interstitial O at the (10 -6 -4 1)/(8 -6 -2 -9) asymmetric grain boundary (70°) of hcp Ru, site 100 of 137, sorted from most to least stable with an ML potential, 0.99 solute atoms nm⁻² by RPBE (remark: not checked against measurements) → solute energy relative to that at its most favourable site in bulk Ru (negative values indicate a segregation tendency) -0.73 eV